SG4 predicts that A15 SnTa3 has a density of electronic states g(E) within roughly 0.4 eV on either side of the Fermi level of 1.002 states/eV per atom.

DFT (PBEsol) gives a neutral Ta vacancy (site 2 of 4) in Ta4V2C3 (P3m1) (36-atom cell) a density of electronic states g(E) within roughly 0.4 eV on either side of the Fermi level of 0.563 states/eV per atom.

r2SCAN meta-GGA gives Sn on a lattice site in hcp Ag (1 in 36) (remark: doubtful) a density of electronic states g(E) within roughly 0.4 eV on either side of the Fermi level of 0.253 states/eV per atom.

DFT (PBEsol) gives a neutral Y-on-Nb antisite in Y2Nb2C3 (P-1) (35-atom cell) a density of electronic states g(E) within roughly 0.4 eV on either side of the Fermi level of 0.474 states/eV per atom.

r2SCAN+rVV10 predicts that neutral antisite Cr on the P sublattice (9-fold site) in Cr6UP4 (P-6m2) (33-atom cell) has a density of electronic states g(E) within roughly 0.4 eV on either side of the Fermi level of 1.042 states/eV per atom.

DFT (PBEsol) gives Sc3RuCoAl4 (P-6) a density of electronic states g(E) within roughly 0.4 eV on either side of the Fermi level of 0.588 states/eV per atom.

DFT (PBEsol) predicts that a neutral missing Co atom (site 1 of 3) in Co3Fe13 (P4/mmm) (32-atom cell) has a density of electronic states g(E) within roughly 0.4 eV on either side of the Fermi level of 0.872 states/eV per atom, a spin polarisation of the electronic states near the Fermi level of 16.47 %, a total magnetic moment per cell of 68.52 Bohr magnetons and a largest on-site spin moment of 2.501 Bohr magnetons.

revTPSS predicts that Ir3Ti5 (P4/mmm) has a density of electronic states g(E) within roughly 0.4 eV on either side of the Fermi level of 0.751 states/eV per atom.

vdW-DF3-opt2 gives Ag2Pd5Nb (I4/mmm) a density of electronic states g(E) within roughly 0.4 eV on either side of the Fermi level of 0.490 states/eV per atom.

HSE06 hybrid DFT gives a Hf substitutional on La (site 2 of 5) in In3La12Mg (P4/mmm) (4.17% Hf) (remark: doubtful: the cells may differ in a second way, such as a distortion that only some of them made, so their differences needn't come from the stated change) a density of electronic states g(E) within roughly 0.4 eV on either side of the Fermi level of 0.967 states/eV per atom.

DFT (PBEsol) gives an Al substitutional on Ge (site 3 of 3) in Pt3TaCa2Ge4 (C222) (1 in 12) a density of electronic states g(E) within roughly 0.4 eV on either side of the Fermi level of 0.451 states/eV per atom.

r2SCAN meta-GGA predicts that α-TiO (C2/m) (remark: doubtful: the average over energy may be far from the value at the Fermi level itself, and can even change the other way) has a density of electronic states g(E) within roughly 0.4 eV on either side of the Fermi level of 0.381 states/eV per atom.